PBEsol gives HfZnIn2N4 (Pm) a transverse wave speed cT in a polycrystalline solid of 2.575 km/s and a ΘD (elastic) of 353.8 K.